Computed values

Crystal & Symmetry & Case & Functional & Remark & Result \\
\hline
BaSrW₂O₈ & I4̄ & - & PBEsol & - & static relative permittivity 9.5 \\
Sr₂SeTe & P4/mmm & - & PET-OMAD-S (machine-learned potential) & - & atomic volume 33.1 Å³ per atom \\
Sc4Ru & I4/m & - & optPBE-vdW & - & ΔEf -0.30 eV/atom \\
RhAl₅ & P4/mmm & - & LDA & - & atomic volume 15.1 Å³ per atom \\
SrSnO3 & Cmcm & +0.8% uniaxial strain along [100] & r2SCAN & without LO-TO splitting & highest phonon wavenumber at q = 0 (without LO–TO splitting) 678 cm-1 \\
Hf₂TaNbN₄ & P3m1 & - & HSE06 & - & computed band gap Eg 0.00 eV \\
In₅AlP₆ & R3 & - & PBEsol & - & K0 70 GPa \\
SrCaNCl & P-6m2 & - & r2SCAN & - & ρ 3.509 g cm⁻³; ⟨dNN⟩ 2.644 angstrom; lattice parameter along the a axis 3.756 angstrom; lattice parameter c 13.72 angstrom; minimum nearest-neighbour distance for Ca 2.479 angstrom \\